{"compound": "initially bare Mo(110), after adsorbing 21.5 H per nm²", "system": "reaction H(g) → H(surface), 0.84 nm² cell", "method": "RPBE//r2SCAN+rVV10", "remark": "r2SCAN+rVV10 missed its lab check", "average reaction energy from zero to this coverage [eV]": -2.61}
{"compound": "wurtzite AlN with 16.7% La on the cation sublattice", "system": "(0001) thin film under -3% biaxial strain, one quasirandom Al40La8N48 supercell, monodomain state", "method": "DFT (LDA)", "remark": "not checked against measurements", "C11 [GPa]": 301, "C12 [GPa]": 169, "C13 [GPa]": 118, "C33 [GPa]": 347, "C44 [GPa]": 64}
{"compound": "amorphous multicomponent oxide with In, Ga and Zn cations in a mole ratio of 1:4:1", "system": "nearest metal to an H on metal at an O vacancy holding two H (charge 0)", "method": "DFT-r2SCAN", "remark": "such values missed their lab check; a learned potential made the glass", "mean absolute ⁷¹Ga quadrupolar coupling constant C_Q over 4 sites where that atom is Ga [MHz]": 22.7, "absolute ⁷¹Ga C_Q (lowest of 4 sites where that metal is Ga) [MHz]": 18.2, "⁷¹Ga QCC magnitude (C_Q), max. of 4 sites where the metal is Ga [MHz]": 28.6, "1σ dispersion of the absolute quadrupole coupling constant C_Q of gallium-71 over 4 sites occupied by gallium [MHz]": 4.7}
{"compound": "amorphous-phase Nb2O5", "system": "one H2 molecule, at the migration bottleneck of one glass model, inside a ring with 6 Nb and 6 O members, centred 1.95 Å from the nearest atom before gas insertion, tightest contact 1.93 Å from guest H to host O", "method": "r2SCAN+rVV10", "remark": "a learned potential made the glass", "site-to-site jump distance across the barrier [Å]": 4.3, "maximum displacement of any glass atom between the initial and final states of the hop [Å]": 0.2, "single-hop migration barrier from the shallower site (coarser settings) [eV]": 0.53, "single-hop migration barrier from the deeper site (coarser settings) [eV]": 0.75}
{"compound": "gas-phase reaction PtMe2(PMe3)2 → PtMe(PMe3)2 + Me", "method": "ωB97M(2)//PBE0-D3(BJ)", "remark": "not checked against measurements", "BDE_298 [kJ/mol]": 293.8}
{"compound": "amorphous multicomponent oxide with In, Ga and Zn cations in a mole ratio of 1:3:2", "system": "O atom (neighbours Ga at 1.86 Å (which has 3 O), Ga at 1.88 Å (4 O), In at 2.23 Å (5 O); 3.09 Å from the defect) at an O vacancy (charge +1; the missing O was bonded to 1 In, 1 Ga and 1 Zn; nearest metals Ga at 1.7 Å, Zn at 2.0 Å, In at 2.5 Å, Ga at 3.1 Å and In at 3.4 Å)", "method": "LAK on r2SCAN geometries", "remark": "a learned potential made the glass; this form is never the stable one in HSE06", "atomic s spin population ρs in the PAW sphere [electrons]": 0.006, "p-orbital spin population in the atom's PAW sphere [electrons]": 0.074}
{"compound": "strontium- and titanium-codoped wurtzite GaN, with 4.17% and 4.17% of cation sites occupied, respectively", "system": "no applied stress, one SQS realization with cell contents Ga44Sr2Ti2N48, uniformly poled (one domain)", "method": "DFT-HSE06", "remark": "the same calculation in r2SCAN+rVV10 missed its lab check", "piezoelectric coefficient d33 [pm/V]": 3.2, "piezoelectric coefficient d31 [pm/V]": -1.5, "piezoelectric coefficient d15 [pm/V]": -3.2, "effective piezoelectric coefficient d33,f of a clamped film along c [pm/V]": 2.31}
{"compound": "wurtzite BeO", "space_group": "P63mc", "system": "interstitial H next to interstitial H, in its lowest form at each charge", "method": "DFT-HSE06", "remark": "not checked against measurements", "defect relaxation volume for q = 0 [Å³]": 6.6, "dE_f/dε for biaxial strain in the (001) plane, tension positive, q = 0 [meV/%]": -152, "dE_f/dε (uniaxial stress ∥ [100], tensile ε > 0, q = 0) [meV/%]": -57}
{"compound": "bare α-Al2O3(0001)", "system": "recoil ejection of Al from the surface, outward normal impulse on an outermost aluminum atom bound to the surface via 3 oxygen neighbors, 1.37 nm² simulation cell at 0 K", "method": "PBEsol on r2SCAN geometries", "remark": "not checked against measurements", "neutral Al removal energy at frozen geometry [eV]": 14.70}
{"compound": "intermediate in the aqueous cleavage of the Si-O bond of Si(OSiH3)F2-OSiH3 (a cluster model of SiO2) by water (helped by NH3)", "system": "3 further explicit waters, etchant at 1 mol/L, associative path; at this point: adduct", "method": "ωB97M-V/SMD//B3LYP-D4", "WBI of the Si–O bond to the leaving group": 0.65, "IAO-derived charge of the silicon center [e]": 1.94, "q_IAO(leaving O) [e]": -1.01}
{"compound": "Ru(0001) at a terrace loading of 4.0 F/nm²", "system": "etch step *RuOF2 + *F → RuOF3(g) (the Ru is an adatom, and takes F from the terrace), surface unit cell of 1.01 nm²", "method": "RPBE//r2SCAN+rVV10", "remark": "not checked against measurements; other bonds change too", "Ea [eV]": 0.43, "reverse activation barrier relative to the adsorbed products [eV]": 0.34}
{"compound": "the aqueous cleavage of the Si-Si bond of Si(GeH3)(SiH3)(OH)-SiH3 (a cluster model of SiGe) by water", "system": "3 further explicit waters, in pure water, direct path with no adduct", "method": "ωB97M-V/C-PCM//B3LYP-D4", "remark": "this method missed its lab check", "relative Gibbs energy of the pre-reactive complex (25 °C, separated reactants as zero) [kJ/mol]": 14.2, "ΔG(TS1) vs. separated reactants (Si-O forms, Si-Si breaks, H transfer, 25 °C) [kJ/mol]": 120.9, "relative free energy of the post-cleavage intermediate carrying a new group on its center (25 °C, sum of isolated reactants set to zero) [kJ/mol]": 103.9, "Gibbs free energy change from the isolated reactants to the second transition state (hydrogen transfer) at 25 °C [kJ/mol]": 104.9, "free energy of the product complex with respect to the isolated reactants at 25 °C [kJ/mol]": -73.7}
{"compound": "Bi substituting for Ga in free-standing monolayer GaS", "method": "rev-vdW-DF2", "remark": "such values missed their lab check", "ε(2+/+) − Ev [eV]": -0.27, "Ec − ε(2+/+) [eV]": 2.70, "absolute (+2/+1) transition level (vacuum level = 0) [eV]": -6.72, "ε(+/0) − Ev [eV]": 0.23, "Ec − ε(+/0) [eV]": 2.20, "absolute (+1/0) transition level (vacuum level = 0) [eV]": -6.22}
{"compound": "amorphous HfO2 with 6.7 OH per nm²", "system": "full inhibitor layer of HCOOH (bound by HCOOH + OH* → CHO2* + H2O), 1.19 nm² cell, 6.7 molecules per nm²", "method": "ωB97M-V//r2SCAN+rVV10", "remark": "r2SCAN+rVV10 missed its lab check on layers' densities and losses; one patch of a glass that a learned potential made", "mean reaction energy, ΔE_rxn, per molecule [eV]": -0.38, "reaction energy for re-adsorption of the most weakly bound molecule [eV]": 0.13}
{"compound": "Ga-Zn-O in the amorphous phase (Ga:Zn at. ratio 1:1)", "system": "Ga atom (bonded to 4 O at 1.78 to 1.89 Å), non-defective cell, melt-quench realization 1", "method": "LAK on r2SCAN geometries", "remark": "such values missed their lab check; a learned potential made the glass", "C_Q (e²qQ/h) of ⁷¹Ga [MHz]": -20.6}
{"compound": "rhombohedral antimony telluride", "system": "Zn_Sb center", "method": "r2SCAN+rVV10", "Bader charge on Zn for defect charge state q = -1 [e]": 0.57}